crystal; space group; system; theory; remark; activation barrier E_a for CO(ads) dissociation calculated with the RPBE functional [eV]; RPBE transition-state energy for CO dissociation [eV]; RPBE dissociative adsorption energy of CO (adjacent fragments) [eV]
YFe2B2; I4/mmm; (001) surface; RPBE; on (001), nearest to B; 1.39; -0.11; -2.49